First-principles data

[r2SCAN+U, quasi-harmonic to first order] F6NiPb (space group R-3): average linear thermal expansion coefficient at 300 K (r2SCAN+U) = 21.7 ppm/K, average Grüneisen parameter at 300 K (r2SCAN+U) = 0.62, r2SCAN+U thermal pressure coefficient at 300 K = 1.61 MPa/K, α_a(300 K) from r2SCAN+U = 32.1 ppm/K, α_b at 300 K from r2SCAN+U = 32.1 ppm/K, c-axis thermal expansion coefficient at 300 K (r2SCAN+U) = 0.9 ppm/K
[r2SCAN+U, quasi-harmonic to first order] MgMnO3 ilmenite: average linear thermal expansion coefficient at 300 K (r2SCAN+U) = 7.2 ppm/K, mean linear thermal expansion coefficient from 300 to 1000 K calculated with r2SCAN+U = 9.2 ppm/K, average Grüneisen parameter at 300 K (r2SCAN+U) = 1.24, r2SCAN+U thermal pressure coefficient at 300 K = 3.74 MPa/K
[r2SCAN+U, quasi-harmonic to first order] CaMnNaO4 (space group Pnma): average linear thermal expansion coefficient at 300 K (r2SCAN+U) = 12.7 ppm/K, mean linear thermal expansion coefficient from 300 to 1000 K calculated with r2SCAN+U = 14.3 ppm/K, average Grüneisen parameter at 300 K (r2SCAN+U) = 1.12, r2SCAN+U thermal pressure coefficient at 300 K = 2.53 MPa/K
[r2SCAN+U, quasi-harmonic to first order] MgO3V (space group Cmcm): average linear thermal expansion coefficient at 300 K (r2SCAN+U) = 1.7 ppm/K, mean linear thermal expansion coefficient from 300 to 1000 K calculated with r2SCAN+U = 3.4 ppm/K, average Grüneisen parameter at 300 K (r2SCAN+U) = 0.27, r2SCAN+U thermal pressure coefficient at 300 K = 0.58 MPa/K
[r2SCAN+U+rVV10, quasi-harmonic to first order] Br8CuMn3 (space group C2/m): average linear thermal expansion coefficient at 300 K (r2SCAN+U) = 22.5 ppm/K, average Grüneisen parameter at 300 K (r2SCAN+U) = 0.84, r2SCAN+U thermal pressure coefficient at 300 K = 1.28 MPa/K